DFT results

At the r²SCAN level, H_i in Ga2MgGeN4 [I-42m] shows a volume that one added H atom takes up of 9.8 Å³ and a change of the cell's net moment with one H atom added of 0.00 μB.